A neutral Nb vacancy in NbGe3 (Pm-3n) (32-atom cell, Nb-rich) was studied in SevenNet-l3i5 (machine-learned potential), where its formation energy equals 2.0 eV.

Ag substituting for Cu (site 3 of 3) in AuCuSn2 (P3m1) (1 in 9) was studied in WC, where its density of states within about 0.4 eV of the Fermi energy equals 0.325 states/eV per atom.

A neutral indium vacancy defect in ordered Ti2In0.5Al0.5C (P-6m2, no. 187) (32-atom cell, from the pure elements) was studied in PET-OMat-S (machine-learned potential), where its formation energy equals 1.8 eV.

Within LDA, Ta2Ti2PN3 (I4/mmm, no. 139) is found to have an E_form of -1.3 eV per atom.

Substitutional indium on the hafnium site in ordered Hf0.5Zr0.5O2 (Pban, no. 50) (1 in 4) was studied in HSE06, where its calculated largest Eg near the Fermi energy equals 5.201 eV, its calculated HOMO-LUMO gap equals 0.000 eV, its total spin magnetic moment of the cell equals 0.983 μ_B and its maximum local spin moment equals 0.070 μ_B.

Within PBE0@PBE, ordered In0.6Al0.4P0.2As0.8 (Cm, no. 8) is found to have a calculated E_gap of 1.8 eV.

Within PBEsol, the (010) face of Ru2PtNi (Cm, no. 8) (8.0 Å film) is found to have a surface energy per unit area of 2.9 J m⁻².

The (100) face of hafnium orthosilicate (P-421m, no. 113) (9.0 Å film) was studied in r2SCAN, where its ionization energy equals 7.7 eV.